Computed values

With hybrid DFT (HSE06), we obtain for Be2SnGeAs4 [I-4] an energy of formation of -0.2 eV/atom.